First-principles data

Compound  Space group  Case  Theory  Remark  Result
(010)-oriented Sc6AsS5 surface  C2/m  11.0 Å film  r2SCAN  -  surface energy 1.10 J/m2
AlB2-type MgB2  P6/mmm  (10-11) surface, 6.3 Å film  rMS-RPBEl  doubtful: it includes the strain energy of another functional's geometry  surface energy 1.89 J/m2
Zr2NiCu  P21/m  -  BLYP  doubtful: it includes the strain energy of another functional's geometry  formation energy -0.33 eV/atom
Au2SnBi2  P-1  Hg incorporated on the Au sublattice (Hg_Au) (7-fold site), 1 in 12  PBEsol  -  density of states within about 0.4 eV of the Fermi level 0.460 states/eV per atom
pyrite-type GeN2  Pa-3  Na substituting for Ge, 1 in 8  r2SCAN  -  lattice constant a 4.748 Å; mean distance from the doped site to its 6 nearest neighbours 2.214 Å; change in volume per atom 4.523 %
Ca2CoNi3P4  P-4m2  -  HSE06  -  density of states within about 0.4 eV of the Fermi level 0.266 states/eV per atom; spin polarisation near the Fermi level -0.08 %; largest spin moment on one atom 1.794 μB
TiMo3Te8  Pmm2  neutral vacancy on the Te sublattice (V_Te) (site 2 of 4), 24-atom cell  r2SCAN+rVV10  -  density of states within about 0.4 eV of the Fermi level 0.515 states/eV per atom
CaRhGeSi2  I4mm  -  SCAN+rVV10  doubtful: it includes the strain energy of another functional's geometry  formation energy -0.67 eV/atom